Computed values

| Crystal | System | Theory | Remark | Isotropic ⁷³Ge hyperfine coupling a [MHz] | Axial ⁷³Ge hyperfine coupling b (A∥ = a + 2b) [MHz] |
|---|---|---|---|---|---|
| diamond-cubic germanium | V_Ge-Ga_Ge complex, at the measured lattice, charge 0, spin 1/2, about Cs symmetry, nucleus: Ge with 4 Ge at 2.45 to 2.48 Å, 2.48 Å from the atom with the most spin, mean of 2 alike | PBEsol on HSE06 geometries | sensitive to the k-mesh; rough, as it's sensitive to the k-mesh; the isotropic part lacks core polarization | -6.74 | -1.59 |